Calculations on monoclinic Sr₂PbS₄ (#11) with HSE06 yield an effective mass of electrons of 0.47 m0.
With rev-vdW-DF2, we obtain for rhombohedral PbCd₄SeTe₄ (#160) an effective mass of electrons of 0.20 m0.
With MGGAC, we obtain for PtP2 (C2/c) an effective mass of electrons of 0.13 m0.
With BEEF-vdW, we obtain for orthorhombic TiSiC₂ (#31) an effective mass of electrons of 0.57 m0.